Computed values

rev-vdW-DF2 predicts that CH3CNHCH on Rh(111) (remark: this method missed its lab check) has a formation energy (against CH4(g), NH3(g) and H2(g)) of 2.47 eV. HISS predicts that interstitial H at the interface between SiO2 and Si0.75Ge0.25(001) strained to the Si lattice (0.4 Å into the amorphous SiO2 from interface 1, bonded to 1 Si at charge +1, bonded to 1 Si at charge -1, Fermi level at the VBM of Si0.75Ge0.25, against H2 molecules) (remark: one site in one model; not checked against measurements) has a formation energy (charge +1) of -0.53 eV. HSE06 predicts that an interstitial H atom near the interface of a Si3N4 layer on Si(001) (0.2 Å into the Si from interface 2, bonded to 1 N at charge +1, bonded to 1 Si at charge -1, Fermi level at the VBM of Si, against H2 molecules) (remark: one site in one model; its depth differs with its charge; not checked against measurements) has a formation energy (charge +1) of -1.42 eV. r²SCAN+rVV10//rev-vdW-DF2 gives adsorbed IrF on Ir(211) with preadsorbed B at 16.4 atoms/nm² (periodic surface cell of 1.09 square nanometres) (remark: the same calculation in rev-vdW-DF2 missed its lab check on clean surfaces) a formation energy (against Ir(s), HF(g) and H2(g)) of -0.99 eV and a change in adsorption energy from the clean surface (positive if weaker) of -0.64 eV. rev-vdW-DF2 gives CNH adsorbed on C49 TiSi2(021) with Si termination (a < c < b setting) (remark: this method missed its lab check) a formation energy (against CH4(g), NH3(g) and H2(g)) of 1.66 eV. rev-vdW-DF2 predicts that adsorbed W(CO)4 on Si-terminated tetragonal WSi2(112) (remark: this method missed its lab check) has a formation energy (against W(s), CH4(g), H2O(g) and H2(g)) of 6.12 eV. HISS predicts that interstitial H in amorphous In-Ga-Zn oxide (In:Ga:Zn = 3:1:1) (mean over sites, Fermi level at the conduction band minimum, against ½H2) (remark: a learned potential made the glass; not checked against measurements; some of its traps are shallow in r2SCAN, and may ionise in a larger cell) has a formation energy (charge -1) of 0.64 eV. RPBE//rev-vdW-DF2 predicts that AlHCl adsorbed on the Al/Ir-terminated IrAl(110) surface (remark: the same calculation in rev-vdW-DF2 missed its lab check; a bond is so stretched that an adsorbate may be little more than its pieces) has a formation energy (against Al(s) and HCl(g)) of -3.03 eV. RPBE//rev-vdW-DF2 predicts that Hf(N(CH3)2)3(NH3) adsorbed on Hf/N-terminated HfN(100) (remark: the same calculation in rev-vdW-DF2 missed its lab check; the program warned about an electronic state) has a formation energy (against Hf(s), CH4(g), NH3(g) and H2(g)) of 5.63 eV. r²SCAN gives substitutional N on the O site in amorphous In-Ga-O (In:Ga = 2:1) (oxygen position formerly bound to gallium (1.85 Å) and indium (2.07, 2.11 Å), electron chemical potential at the CBM, atomic references ½N2 and ½O2) (remark: a learned potential made the glass; not checked against measurements, and a related check on crystals missed; one site in one model; may include the glass's own relaxation) a formation energy (charge +1) of 5.78 eV and a formation energy (charge -1) of 4.46 eV. DD-PBE0 predicts that fluorine interstitial defect in amorphous In-Ga-Zn oxide of metal composition In:Ga:Zn = 2:1:1 (fluoride site in the -1 state, F bound to 2 In (2.14, 2.22 Å), E_F at the CB edge, ref. ½F2) (remark: a learned potential made the glass; not checked against measurements; one site in one model) has a formation energy (charge -1) of -3.61 eV. RPBE//rev-vdW-DF2 predicts that CH3NH adsorbed on Al-terminated RuAl(100) (remark: the same calculation in rev-vdW-DF2 missed its lab check) has a formation energy (against CH4(g), NH3(g) and H2(g)) of 0.46 eV.